First-principles data

TASK predicts that an O DB with two Hf back bonds near the amorphous HfO2/monolayer WSe2 interface (1.1 Å into the amorphous HfO2 from interface 1) (remark: one site in one model; shallow levels aren't counted; a metastable neutral radical may be missing) has a stable charge state across the band gap of monolayer WSe2 of -1 e.